Calculated properties

Calculations on polar orthorhombic (Pca21) ZrO2 with La on 6.25% of the cation sites and compensating vacancies on 1.56% of the O sites (clamped to the polar phase's (111) plane at -2% biaxial strain, in its own lowest orientation, one quasi-random Zr30La2O63 cell) with LDA (remark: not checked against measurements) yield a smallest pseudocubic lattice constant of 5.029 angstrom, an intermediate pseudocubic lattice constant of 5.061 angstrom and a longest cell edge in the pseudocubic setting of 5.193 angstrom.